Calculated properties

Sc₂InGaO₆ (scandium indium gallium oxide) in Cm
functional: SevenNet-0 (machine-learned potential)
min. optical phonon freq. at Γ (imag. as negative): 65.50 cm^-1

TiNb2TaC4 in P2/m
functional: MACE-MPA-0 (machine-learned potential)
min. optical phonon freq. at Γ (imag. as negative): 117.6 cm^-1